Calculated properties

Calculations on the (111) surface of Ni2TaAl (Fm-3m) (no spin) with r²SCAN yield a work function Φ of 4.62 eV.